{"formula": "P-3m1 Ti2O(0001) on F-43m AlSb(111)B", "xc": "r2SCAN+rVV10", "shortest distance across [Å]": 2.75, "interface dipole [eV]": -0.562}